HSE06-D3//r²SCAN+rVV10 gives 1,3-dimethylimidazol-2-ylidene adsorbed on α-cristobalite SiO2(101) with 2.4 OSiMe3 and 2.4 OH per nm² (coverage 0.61 per nm², intact) (remark: not checked against measurements; distant slab atoms move, so it may depend on the cell's size; one of several forms of this termination) an E_ads (negative for stable adsorption) of -1.10 eV.
r²SCAN+rVV10 gives SiMe3(NHSiMe3) adsorbed on fluorinated α-Al2O3(0001), with 15.3 bridging F per nm² (coverage 0.73 per nm², intact) (remark: not checked against measurements) an E_ads (negative for stable adsorption) of -0.46 eV.
rev-vdW-DF2//r²SCAN+rVV10 predicts that 2,2,6,6-tetramethyl-3,5-heptanedione (enol) adsorbed on β-Si3N4(0001) with 6.0 NH2 and 6.0 NH per nm² (coverage 0.67 per nm², intact) (remark: not checked against measurements) has an E_ads (negative for stable adsorption) of -0.64 eV.
rev-vdW-DF2 gives CH3CH(CH3)CH3 adsorbed on the Al/Ni termination of NiAl(110) (remark: this method missed its lab check) an adsorption energy (negative values indicate binding) of -0.36 eV and an E_f (vs. CH4(g), H2(g)) of 1.53 eV.
r²SCAN+rVV10 gives SiPh(OMe)3 adsorbed on Si(100)-(2×1), with one Cl on each dimer atom (coverage 0.42 per nm², intact) (remark: not checked against measurements) an E_ads (negative for stable adsorption) of -0.56 eV.
ωB97M-V//r²SCAN+rVV10 predicts that SiMe3Cl adsorbed on chlorinated monoclinic HfO2(-111), with 2.3 terminal Cl and 6.9 bridging Cl per nm² (coverage 0.76 per nm², intact) (remark: not checked against measurements) has an E_ads (negative for stable adsorption) of -0.48 eV.
r²SCAN+rVV10//rev-vdW-DF2 gives adsorbed F atom on Si-terminated t-MoSi2(112) (remark: the same calculation in rev-vdW-DF2 missed its lab check) an adsorption energy (negative values indicate binding) of -5.55 eV and an E_f (vs. HF(g), H2(g)) of -1.88 eV.
RPBE-D3//r²SCAN+rVV10 predicts that BCl3 on the GaN(0001) surface with 3/4 ML OH and 1/4 ML H2O on the top Ga atoms (coverage 0.95 per nm², intact) (remark: not checked against measurements; the slab has an unscreened polarization field; the surface is metastable, as it has a lower form; at best metastable, as a reacted form is lower in r2SCAN+rVV10; a bond of the surface opens) has an E_ads (negative for stable adsorption) of -1.16 eV.
ωB97M-V//r²SCAN+rVV10 gives BuOH adsorbed on bare α-MoO3(010) (coverage 0.77 per nm², intact) an E_ads (negative for stable adsorption) of -0.52 eV.
optB88-vdW//rev-vdW-DF2 gives CH2CHCHCH2 adsorbed on Si-terminated C54-TiSi2(111) (remark: the same calculation in rev-vdW-DF2 missed its lab check) an adsorption energy (negative values indicate binding) of -1.21 eV and an E_f (vs. CH4(g), H2(g)) of 3.50 eV.
r²SCAN+rVV10//rev-vdW-DF2 gives Rh(acac)3 adsorbed on Rh(111) precovered with 3.8 NH per nm² (1.57 nm² cell, acac: acetylacetonate) (remark: the same calculation in rev-vdW-DF2 missed its lab check on clean surfaces; the slab's lower magnetic state isn't used) an adsorption energy (negative values indicate binding) of -2.28 eV and a ΔE_ads relative to the clean surface (positive = weaker adsorption) of 1.00 eV.
r²SCAN+rVV10 gives SiH3(NEt2) adsorbed on hydroxylated monoclinic ZrO2(-111), with 4.5 bridging OH per nm² (coverage 0.75 per nm², intact) (remark: not checked against measurements; a bond of the surface opens) an E_ads (negative for stable adsorption) of -1.91 eV.
rev-vdW-DF2 gives HI adsorbed on Al/Rh-terminated RhAl(110) (remark: this method missed its lab check; some starts fell apart, so it may be short-lived) an adsorption energy (negative values indicate binding) of -0.65 eV.
optB88-vdW//rev-vdW-DF2 predicts that NH3 adsorbed on the Mo(110) surface precovered with 2.9 × 10^14 (CH3)3CN/cm² (1.75 nm² cell) (remark: the same calculation in rev-vdW-DF2 missed its lab check on clean surfaces) has an adsorption energy (negative values indicate binding) of -0.84 eV.
r²SCAN+rVV10 in VASP predicts that O(ads) on bare Ru(10-10), atomic adsorption (coverage 1.09 per nm²) (remark: this method missed its lab check; may be in another magnetic state) has an E_ads (negative for stable adsorption) of -5.51 eV and an E_ads (vs. ½ O2) of -2.70 eV.
optB88-vdW//rev-vdW-DF2 gives AlClI2 adsorbed on the Al/Co termination of CoAl(110) (remark: the same calculation in rev-vdW-DF2 missed its lab check; an adsorbate has partly split; some starts fell apart, so it may be short-lived) an adsorption energy (negative values indicate binding) of -3.33 eV and an E_form using solid Al and HCl, HI and H2 gases as references of -6.38 eV.